Simulation summary

We ran transition-state theory on optB88-vdW//r²SCAN+rVV10 on the reaction Hf(NMe2)4 → C8H23HfN4* + H* (by C-H scission; Hf(NMe2)4 = tetrakis(dimethylamido)hafnium) at a full inhibitor layer of trichloro(propyl)silane (bound by Si(nPr)Cl3 → SiC3H7Cl2* + Cl*; 2.0 per nm²), less one molecule per cell, on pristine Cu(111) (lateral cell area 1.48 nm², under 10 Pa of gas) (remark: not checked against measurements; assumes that the H is carried off; the inhibitors move aside, over an unknown barrier; with estimated vibrations) and found that its log10(r<sub>net</sub> / s⁻¹) per site at 150 °C, competing reactions neglected is 1.1, its log10(r<sub>net</sub> / s⁻¹) per site at 250 °C, competing reactions neglected is 1.5 and its log10(r<sub>net</sub> / s⁻¹) per site at 350 °C, competing reactions neglected is 0.4.
When the gas-phase ion-pair formation e⁻ + CaMe → Ca⁺ + CH3⁻ + e⁻ is calculated with ωB97M-V//ωB97X-D3(BJ) (remark: not checked against measurements), the E<sub>th</sub> (thermochemical, 0 K) is 7.49 eV.
We ran TASK on r²SCAN geometries on hexagonal GaN (P63mc) in which Si substitutes for 1.39% of the N (dopant concentration 6.1×10²⁰ cm⁻³) (neutral dopants arranged periodically, fixed undoped r2SCAN cell, without spin-orbit interaction) (remark: not checked against measurements) and found that its calculated average majority-spin in-gap impurity band energy relative to the VBM is 0.69 eV, its calculated lower edge of the majority-spin in-gap impurity band relative to the VBM is 0.60 eV, its calculated energy from the top of the valence band to the top of the majority-spin impurity band within the bandgap is 0.77 eV, its degree of filling of the spin-majority impurity band in the forbidden gap is 100 %, its fraction of the majority-spin in-gap impurity band localized on Si is 21 % and its fraction of the majority-spin in-gap impurity band localized on the nearest neighbors of Si is 24 %.
When HCOOH(a) → CHOH(a) + O(a) on the Mo(110) surface with a preadsorbed fluorine density of 7.1 atoms/nm² (slab area 1.12 × 10⁻¹⁴ cm² per cell) is calculated with r²SCAN+rVV10//rev-vdW-DF2 (remark: the same calculation in rev-vdW-DF2 missed its lab check on clean surfaces' barriers; the barrier may be too high, as the path starts above the reactants' lowest state; the layer rearranges into a higher form than its reference, and a lower one may exist), the difference in gas-referenced transition-state energy between the covered and clean surfaces (covered − clean) is 0.29 eV.
When the reaction AlH(N(CH3)3)* → AlH* + N(CH3)3* on Ni(111) is calculated with optB88-vdW//rev-vdW-DF2 (remark: the same calculation in rev-vdW-DF2 missed its lab check; only an estimate, as no saddle converged; further bonds break past the saddle), the intrinsic activation energy of the surface step, from the adsorbed reactant is 1.20 eV.
When the gas-phase dissociation Ga(OEt)2 → Ga(OEt) + OEt is calculated with PBE0-D3(BJ)//ωB97X-D3(BJ) (remark: not checked against measurements; a structure keeps a stray imaginary mode), the 0 K bond dissociation energy is 1.44 eV.
When silicon-site zinc (Zn<sub>Si</sub>) in sinoite (Si<sub>2</sub>N<sub>2</sub>O) (spin magnetic moments of 1 and 0 μB in charge states -1 and -2, respectively) is calculated with DFT-r2SCAN (remark: this method missed its lab check), the E(1-/2-) - E<sub>VBM</sub> is 1.45 eV and the E<sub>CBM</sub> - E(1-/2-) is 4.18 eV.
When Ca2Ag7 (Cmcm) (r2SCAN structure, axes b < a < c) is calculated with LAK, the specific Sharvin conductance, (001) plane is 0.468 ×10¹⁵ S/m², the specific Sharvin conductance, (100) plane is 0.446 ×10¹⁵ S/m², the specific Sharvin conductance, (010) plane is 0.439 ×10¹⁵ S/m², the specific Sharvin conductance, (110) plane is 0.444 ×10¹⁵ S/m², the specific Sharvin conductance, (101) plane is 0.458 ×10¹⁵ S/m² and the specific Sharvin conductance, (011) plane is 0.450 ×10¹⁵ S/m².
We ran r²SCAN-D4//ωB97X-D3(BJ) on the gas-phase dissociation HfCl3(SMe) → HfCl3 + SMe (remark: not checked against measurements) and found that its 0 K bond dissociation energy is 3.81 eV.
When the reaction Ru(Me-amd)* + H* → Ru* + HMe-amd* on Ru(10-15) (HMe-amd: N,N'-dimethylacetamidine, Me-amd: N,N'-dimethylacetamidinate) is calculated with harmonic transition-state theory on rev-vdW-DF2 (remark: this method missed its lab check on barriers; the saddle is only one stage's, and another may be higher; DFT didn't follow the whole path), the log10 of the forward rate coefficient in s⁻¹ per surface site at 200 °C, for unit coverages of the reactants is -4.6, the log10 of the forward rate coefficient in s⁻¹ per surface site at 300 °C, for unit coverages of the reactants is -1.8, the log10 of the forward rate coefficient in s⁻¹ per surface site at 400 °C, for unit coverages of the reactants is 0.2 and the log10 k<sub>b</sub> (s⁻¹ per site, unit coverages) at 300 °C is 2.7.
When gaseous SiH(NEt2)2 (name: bis(diethylamido)hydridosilicon) is calculated with binary-encounter-Bethe (BEB) theory on Hartree-Fock orbitals with an ωB97M-V threshold (remark: not checked against measurements), the electron-impact ionization rate constant (Maxwellian EEDF, T<sub>e</sub> = 2 eV) is 1.2e-15 m³/s, the electron-impact ionization rate constant (Maxwellian EEDF, T<sub>e</sub> = 3 eV) is 6.8e-15 m³/s, the electron-impact ionization rate constant (Maxwellian EEDF, T<sub>e</sub> = 5 eV) is 3.8e-14 m³/s and the electron-impact ionization rate constant (Maxwellian EEDF, T<sub>e</sub> = 10 eV) is 2e-13 m³/s.
We ran RPBE-D3//r²SCAN+rVV10 on aniline adsorbed on dried amorphous SiO2, with strained, exposed Si and 1.4 free OH per nm² (coverage 0.69 per nm², intact) (remark: the same calculation in r2SCAN+rVV10 missed its lab check; one small patch, and a learned potential made the glass; the surface is metastable, as it has a lower form) and found that its E<sub>ads</sub> (negative for stable adsorption) is -1.61 eV.
When Si–O bond scission in SiF<sub>3</sub>-OSi(OH)F<sub>2</sub>, a molecular model of SiO<sub>2</sub>, via acidic hydrolysis with H<sub>3</sub>O⁺ in water (3 added explicit waters, c(etchant) = 1 mol/L, along the associative path) is calculated with ωB97M-V/SMD//B3LYP-D4 (remark: this method missed its lab check; probably too high, as the hydronium must stay beside the bond), the Gibbs free energy barrier at 25 °C (largest rise from the reactants or any preceding minimum) is 71.4 kJ mol⁻¹, the log₁₀(k<sub>TST</sub>/s⁻¹) per bond (25 °C, [etchant] = 1 M) is 0.3 and the per-bond log_10(k<sub>TST</sub>/L mol⁻¹ s⁻¹) at 25 °C in the dilute limit is 0.3.
We ran r²SCAN ΔSCF on r²SCAN+rVV10 geometries on a Mo atom (in ClMoO2; bonded to 2 O and Cl, and to 2 Co of the surface) of reacted MoO2Cl2 (split into ClMoO2 (on Co) and Cl (on Co)) on bare Co(0001) surface (surface coverage 1.19 nm⁻²) (remark: not checked against measurements; other products may be lower; less sure for a transition metal in a compound) and found that its Mo 3d5/2 core-level shift relative to Mo bonded to 2 O and 2 Cl in gas-phase MoO<sub>2</sub>Cl<sub>2</sub> after adding the work function of the adsorbate-free surface is -5.44 eV, its initial-state Mo 3d5/2 binding-energy shift vs. Mo bound to 2 O and 2 Cl in MoO<sub>2</sub>Cl<sub>2</sub>(g), with the adsorbate-free surface's work function added is -1.44 eV and its final-state (screening) part of the Mo 3d5/2 shift (relative to Mo bonded to 2 O and 2 Cl in gaseous MoO2Cl2, after adding the adsorbate-free surface's work function) is -4.00 eV.
When Hf5Sn4 (P63/mcm) (r2SCAN structure) is calculated with LAK + Boltzmann transport with a constant relaxation time (remark: the same calculation in r2SCAN missed its lab check on Hall coefficients for a constant mean free path; so anisotropic that a polycrystal's value can lie far from the mean), the normal Hall coefficient at 295 K (low field along a, negative for n-type conduction) is 3.27 ×10⁻¹⁰ m³/C, the normal Hall coefficient at 295 K in a weak magnetic field parallel to c (negative for n-type conduction) is -0.805 ×10⁻¹⁰ m³/C and the direction-averaged initial slope dρ_H/dB of the ordinary Hall resistivity at 295 K (negative if electron-like) is 1.91 ×10⁻¹⁰ m³/C.
We ran LAK on r²SCAN geometries on an O atom (bonded to 3 In and 1 Zn; 3.29 Å from the defect) at interstitial H (charge -1; as a hydroxyl; nearest metals Zn at 2.5 Å, Zn at 2.6 Å, Zn at 2.7 Å, In at 2.8 Å and Zn at 3.0 Å) in amorphous InZnO_x (In/Zn = 1/1) (remark: such values missed their lab check; a learned potential made the glass; it may ionize in a larger cell; metals trap two of the electrons, and in HSE06 such forms are almost never as stable as charge +1; includes a lasting rearrangement of the glass) and found that its ¹⁷O quadrupole coupling C_Q (eQV_zz/h) is -1.03 MHz.
When a free-standing (100) film of 6 cation layers cut from θ (C2/m) Al2O3 (indexed on a 11.8 × 2.9 × 5.6 Å cell, 2×1 cell, with 1 NH3 taken up on each face per 33 Å² cell) is calculated with r²SCAN+rVV10 (remark: not checked against measurements), the tensile (+) or compressive (−) surface stress along the cell's 5.81 Å axis is 2.51 N/m, the surface stress perpendicular to the 5.81 Å cell edge (tensile positive) is 2.10 N/m and the abs. shear surface stress (along the 5.81 Å cell axis) is 0.00 N/m.
We ran scalar-relativistic LDA on an isolated pair of neutral Pd and Os atoms (lowest electronic state found, head-on collision, by centre-of-mass energy) (remark: not checked against measurements) and found that its closest-approach distance at 300 eV is 0.959 Å, its closest-approach distance at 1000 eV is 0.731 Å and its closest-approach distance at 3000 eV is 0.538 Å.
When the gas-phase dissociation tBuF → tBu + F (parent molecule: tert-butyl fluoride) is calculated with ωB97M-V//ωB97X-D3(BJ) (remark: not checked against measurements), the 0 K bond dissociation energy is 4.98 eV.
We ran r²SCAN-D4/SMD//B3LYP-D4 on Si-O cleavage by aqueous HF/H<sub>3</sub>PO<sub>4</sub> in a SiF<sub>3</sub>-OSi(OH)<sub>3</sub> cluster representing SiO<sub>2</sub> (3 additional explicit water molecules, 1 M preassociated etchant, associative pathway) (remark: this method missed its lab check; the change with temperature is unreliable) and found that its decadic logarithm of the Eyring–Polanyi rate per bond in s⁻¹ at 80 °C with the pre-formed etchant complex at 1 mol dm⁻³ is 7.1 and its decadic logarithm of the Eyring–Polanyi rate per bond in s⁻¹ at 160 °C with the pre-formed etchant complex at 1 mol dm⁻³ is 5.9.
When Ti<sub>5</sub>CuSb<sub>3</sub> (P6<sub>3</sub>/mcm) (structure optimized with r2SCAN) is calculated with DFT-r2SCAN, the product of bulk resistivity and electron mean free path for current along a, with constant mean free path is 33.4 ×10⁻¹⁶ Ω m², the ρλ along the c axis at constant λ is 13.8 ×10⁻¹⁶ Ω m² and the ρλ product (constant mean free path, from the direction-averaged conductivity) is 22.7 ×10⁻¹⁶ Ω m².
We ran HSE06-D3//r²SCAN+rVV10 on Pt(MeCp)Me3 adsorbed on bare monoclinic HfO2(-111) (molecularly adsorbed at 0.76 per nm²) (remark: not checked against measurements) and found that its E<sub>ads</sub> (negative for stable adsorption) is -1.33 eV.
When the reaction HF(g) → HF(surface, split or whole) on rearranged fluorine-terminated β-Ga<sub>2</sub>O<sub>3</sub>(010) slab (terminal and bridging F) after HF adsorption at 2.9 molecules nm⁻² (periodic surface cell, 1.37 nm² in area) is calculated with r²SCAN+rVV10 (remark: not checked against measurements; a rebuilt layer, which a real surface needn't reach), the mean energy of reaction for building up this coverage from zero is -1.15 eV and the ΔE<sub>r</sub> averaged over the coverage interval starting at 1.5 nm⁻² and ending at this coverage is -1.23 eV.
We ran rev-vdW-DF2//r²SCAN+rVV10 on EtCOOH adsorbed on Si(100)-(2×1), with one OH and one H on each dimer, and every OH on the same side of the row (coverage 0.85 per nm², reacted: 1 of its O on 1 Si, 1 of its C on 1 Si, inserted into a surface bond, and in the surface 1 Si-Si bond opened) (remark: not checked against measurements; other products may be lower) and found that its reactive adsorption energy from the gas (negative if exothermic) is -0.79 eV.